Computed values

At the DFT-r2SCAN level, Ba3SbN (Pnma) shows a ρ of 5.43 g cm⁻³, a ΔE vs. competing phases of 59 meV per atom and a cohesive energy of 3.72 eV atom⁻¹.

At the r2SCAN+rVV10 level, the (201) Pb7BeTi12O32 surface (Cm) shows a specific surface energy of 0.84 J/m2.

According to r2SCAN+rVV10, Zr2InN (P6_3/mmc) has a volume of 17.4 Å3/atom.

According to QSGW, Y2ScN3 (P-3m1) has a computed band-gap energy of 1.69 eV.

According to r2SCAN+rVV10, AgIn2AsTe2 (I-4m2) has a formation energy per atom of -0.33 eV atom⁻¹.

At the DFT-r2SCAN level, the (131) Y3SnTe2 surface (C2/c) shows a work function Φ of 3.29 eV.

At the DFT-r2SCAN level, a (110) slab of indium monobismuthide (InBi) (F-43m) (remark: on (110), C next to In, O to Bi and In) shows a dissociation barrier of adsorbed CO2 (r2SCAN) of 1.95 eV, a r2SCAN activation energy for CO2 dissociation from the gas phase of 1.809 eV, an energy of dissociatively adsorbed CO2 with adjacent fragments, using the r²SCAN functional of 1.61 eV and a r2SCAN saddle-point energy for CO2 dissociation of 1.81 eV.

At the DFT-r2SCAN level, Ag3GeO4 (C2) shows a magnetization M of 0.12 μB/atom.